Simulation summary

According to PW91, tetragonal PbTiO3 (P4mm, #99) has a directionally averaged hole effective mass (harmonic mean) of 0.481 m0. At the DFT (PBEsol) level, orthorhombic Ga4AlP4As (Imm2, #44) (-0.8% (001) biaxial strain) shows a directionally averaged hole effective mass (harmonic mean) of 0.212 m0, a total energy per atom referenced to zero strain of 1.207 meV atom⁻¹ and an average in-plane stress (tensile positive) of -1.091 GPa.